compound  space group  method  result
Tl2BaO2  R-3m  r2SCAN+rVV10  heat of formation -1.5 eV/atom
ZnHf  Cmcm  PBEsol  theoretical bandgap energy 0.0 eV